Calculations on MnRe₃Ru (space group C2/m, No. 12) with r2SCAN meta-GGA yield a min(E_non-FM) − E_FM of -165 meV per magnetic atom.
Calculations on CsFe₂O₈P₂ (space group I4̄, No. 82) with r2SCAN meta-GGA yield a min(E_non-FM) − E_FM of -11.7 meV per magnetic atom.
With r2SCAN meta-GGA, we obtain for NbO₄Ru (space group Pc, No. 7) a min(E_non-FM) − E_FM of -14 meV per magnetic atom.
With r2SCAN meta-GGA, we obtain for FOTi (space group Pmmn, No. 59) (remark: the magnetic order is undecided) a min(E_non-FM) − E_FM of -1 meV per magnetic atom.